Simulation summary

We ran optB86b-vdW on a 5-layer stack of WS2 in AbA BaB CbC BaB AbA stacking (sites lettered from the bottom, anions in capitals) (remark: not checked against measurements) and found that its interlayer spacing between layers 1 and 2 from the bottom (nearest atomic planes) is 3.075 Å, its interlayer spacing between layers 2 and 3 from the bottom (nearest atomic planes) is 3.066 Å, its interlayer spacing between layers 3 and 4 from the bottom (nearest atomic planes) is 3.066 Å and its interlayer spacing between layers 4 and 5 from the bottom (nearest atomic planes) is 3.075 Å.
We ran optB86b-vdW on a 4-layer stack of BN in Ab Bc Ca Ab stacking (sites lettered from the bottom, anions in capitals) (remark: not checked against measurements) and found that its interlayer spacing between layers 1 and 2 from the bottom (nearest atomic planes) is 3.259 Å, its interlayer spacing between layers 2 and 3 from the bottom (nearest atomic planes) is 3.250 Å and its interlayer spacing between layers 3 and 4 from the bottom (nearest atomic planes) is 3.259 Å.